First-principles data

| Formula | Symmetry | System | Method | Remark | Result | measured |
|---|---|---|---|---|---|---|
| MgO8V4 | No. 6 | - | r2SCAN | - | lattice constant a 5.061 Å; lattice constant b 2.908 Å; lattice constant c 9.163 Å | - |
| ordered Sr0.5Ca0.5O | No. 123 | neutral point defect V_O (next to 4 Ca and 2 Sr), cell size N_atoms = 32 | r2SCAN | - | theoretical widest gap near the Fermi level 2.655 eV; theoretical gap between filled and empty levels 0.775 eV | - |
| C3Ge8Si5 | No. 8 | neutral point defect V_Si (site 5 of 5), cell size N_atoms = 48 | HSE06 | - | density of states within about 0.4 eV of the Fermi level 0.171 states/eV per atom | - |
| GeSeTe | No. 12 | 2D sheet, 1 monolayer | r2SCAN+D3(BJ) | - | cleavage energy 0.37 J/m2 | - |
| Cu2LaP2 | - | slab model of the (10-11) surface, around 12 Å in thickness, indices relative to the ordered structure's axes, outermost La exchanged for Hf | PBEsol | - | work function 4.97 eV | - |
| (11-20) BeMgTe4Zn2 surface | No. 156 | 8.5 Å thick film | HISS | - | electron affinity 2.72 eV | - |
| AuRh3Y4 | No. 123 | neutral point defect V_Y (14-fold site), 32-atom supercell, referenced to the pure elements | r2SCAN | - | formation energy 3.10 eV | - |
| Al2Co5Ti3 | No. 123 | - | BEEF-vdW | - | density of states within about 0.2 eV of the Fermi level 0.630 states/eV per atom; spin polarisation near the Fermi level 32.48 %; largest spin moment on one atom 1.005 μB | - |
| ordered Hf0.2Zr0.2Ti0.6N | No. 107 | - | SG4 | - | density of states within about 0.4 eV of the Fermi level 0.417 states/eV per atom | - |
| DyRu2Si2 | No. 69 | - | PBEsol | - | density of states within about 0.4 eV of the Fermi level 1.338 states/eV per atom; spin polarisation near the Fermi level -61.56 %; largest spin moment on one atom 4.676 μB | DyRu2Si2 (I4/mmm): ordered moment 9.33 μB (for Dy) |
| (10-11) GaIn2Sr4 surface | No. 166 | 14.3 Å thick film | r2SCAN | - | mean distance to the nearest neighbour 3.361 Å; distance between the film's outermost nuclei 12.92 Å; shortest distance between two atoms 3.236 Å | - |
| Ir3Zn7 | No. 2 | point defect Hg_Zn (site 4 of 4), 1/21 substitution | SCAN+rVV10 | - | density of states within about 0.4 eV of the Fermi level 0.285 states/eV per atom | - |
| Cs3PtO4 | I4/mmm | (100) surface, 13.5 Å film | HSE06 | doubtful: the cells may be in different spin or electronic states, so their differences needn't come from the stated change | density of states within about 0.2 eV of the Fermi level 0.610 states/eV per atom | - |
| (1 0 0) ordered YSc1.5Ga0.5N3 surface | No. 12 | 13.7 Å thick film | vdW-DF2 | - | electron affinity 3.00 eV | - |
| C3N4Ti8 | No. 12 | point defect P_C (site 2 of 2), 1/6 substitution | r2SCAN | - | substitution energy 1.99 eV | - |
| Mg2SSe | Pmmn | (100) surface, 9.4 Å film | TPSS | - | ionization energy 4.92 eV | - |